## Hf2GaN(10-10) (P63/mmc), slab thickness = 11.0 Å
HSE06 results
density of states within about 0.2 eV of the Fermi energy: 0.342 states/eV per atom